When Lu (P63/mmc) is measured, the density is 9.849 g/cm³ (hexagonal, 293 K) and a = 3.505, c = 5.549 Å. At the GGA-PBEsol level, hexagonal close-packed Lu shows a density of 10.56 g/cm³, an average distance from each atom to its closest neighbor of 3.335 Å, a lattice parameter a of 3.444 Å, a c of 5.354 Å and an average distance from the Lu site to its 12 nearest neighbors of 3.390 Å.
According to GGA-PBEsol, ZrTiN2 (space group P-6m2) has a ΔHf of -1.80 eV/atom.
At the LDA (VWN) level, AlRu (space group P63/mmc) (on the lattice of AlCu) shows a DOS within ~0.2 eV of EF of 0.749 states/eV per atom and an avg. Fermi velocity vF of 4.506 10⁵ m/s.
According to GGA-PBEsol, In4P3Sb (space group P-43m) has a ΔHf of -0.13 eV/atom.
According to GW (G0W0@PBE), SrPbMo2O8 (space group I-4) has a theoretical band gap of 4.78 eV.
According to GGA-PBEsol, NiAgRh2 (space group I4/mmm) has a mean atomic volume of 13.6 Å^3/atom.
According to r²SCAN, W2MoN3 (space group P-6m2) (remark: without LO-TO splitting) has a highest-frequency Γ mode without LO–TO splitting of 503 cm⁻¹.
At the SevenNet-0 (machine-learned potential) level, TaAgCuAl (space group P4mm) (remark: doubtful: it relaxed to a cell whose proportions differ from the given one's by over 8%) shows a lowest optical-branch frequency at the BZ center (negative for an imaginary mode) of 114.3 cm⁻¹.
According to DFT-LDA, MgCNi3 (space group Pm-3m) (-2% biaxial strain in the (001) plane) has a DOS within ~0.2 eV of EF of 0.824 states/eV per atom, an E_strain of 11.76 meV per atom and a mean in-plane normal stress in the tension-positive convention of -9.307 GPa.
According to DFT-LDA, InGaNAs (space group R3m) has a DOS within ~0.2 eV of EF of 0.270 states/eV per atom.
According to GGA-PBEsol, Rb2PtTe2 (space group Immm) has a lowest optical-branch frequency at the BZ center (negative for an imaginary mode) of 42.34 cm⁻¹, a κl,avg (300 K) of 1.449 W/m-K and a κl,avg (300 K, no isotope scattering) of 1.457 W/m-K.
Measurements on BP (F-43m) find a Poisson's ratio of 0.19. According to GGA-PBEsol, wurtzite BP (space group P63mc) has a C33 of 465.1 GPa, a C44 of 133.9 GPa, a max. Γ phonon freq. (computed cell) of 806.9 cm⁻¹, a Poisson's ratio (Voigt–Reuss–Hill average) of 0.135, a vL (polycrystal) of 11.37 km/s and a transverse sound velocity vt of the polycrystalline aggregate of 7.390 km/s.